When the band of the rock of CH3 bonded to N (the 2nd highest in wavenumber of 3 such; 3 modes per cell) at the reacting site after the step O-H* + HfCp(NMe2)3 → O-Hf(NMe2)3* + CpH on (101) surface of α-cristobalite SiO$_2$ with 4.9 Q³ silanols/nm² (1.6 nm² supercell) is calculated with r2SCAN+rVV10 (remark: not checked against measurements; the product may have lower forms), the integrated IR absorption intensity per cell, polarised along the surface normal is 4.4 km/mol.